Crystal, Space group, Method, Calculated bandgap [eV]
YbBe11Se12, "P-31m, no. 162", HSE06, 0.57